We ran PET-MAD-S 1.6 (machine-learned potential) on gallium substituting for zinc (Ga_Zn) (7-fold site) in Ge₃La₂Zn₆ in P6̄2m (1 out of 18) and found that its substitution energy is 0.22 eV. When Zr substituting for Nb in cubic perovskite BaNbO3 in Pm-3m (25% Zr) is calculated with PBEsol+DMFT, the largest lasting moment of a d shell in the paramagnet is 0.275 μB and the largest instantaneous moment of a d shell is 1.482 μB. When Ca4Bi4O8IBrCl2 in Cm is calculated with optB88-vdW (remark: doubtful: it includes the strain energy of another functional's geometry), the energy of mixing from Ca4Bi4O8IBr3 and Ca4Bi4O8ICl3 in the Cm structure is 1.970 meV/atom. We ran r2SCAN on cadmium substituting for zinc (Cd_Zn) (site 2 of 3) in Hg₅Te₈Zn₃ in P1 (1 out of 6) and found that its lattice constant a is 4.540 Å, its lattice constant b is 10.15 Å, its lattice constant c is 12.03 Å, its mean distance from the doped site to its 4 nearest neighbours is 2.837 Å and its change in volume per atom is 1.290 %. When Cu₄GeSiTe₆ in Cm is calculated with PBEsol, the volume is 25.8 Å³ per atom. We ran r2SCAN on a neutral lanthanum vacancy (V_La) in AsLa₂Pd₄Sb₃ in P4̄m2 (30 atoms per supercell) and found that its density of states within about 0.4 eV of the Fermi level is 0.443 states/eV per atom. We ran r²SCAN+rVV10 on sulfur substituting for chlorine (S_Cl) (next to 3 K, 1 Rb and 2 Tl) in Cl₄K₂RbTl in P2/m (1 out of 16) (remark: doubtful: it includes the strain energy of another functional's geometry) and found that its substitution energy is 3.07 eV. When In₃PSb₂ (010) in Cm (13.4 Å thick film) is calculated with optPBE-vdW (remark: doubtful: it includes the strain energy of another functional's geometry), the surface energy is 0.49 J/m².